Calculated properties

the Ru2CrZr(110) surface (space group P4/mmm, #123) (8.9 Å film) was studied in PBEsol, where its density of states within about 0.2 eV of the Fermi energy equals 1.306 states/eV per atom, its spin polarization ratio near the Fermi energy equals 41.51 % and its largest single-site spin moment (m_max) equals 2.425 μB.
A 2D sheet of SnSb2Te4 (space group R-3m, #166) (2 layers) was studied in HSE06, where its theoretical Eg (direct) equals 0.650 eV.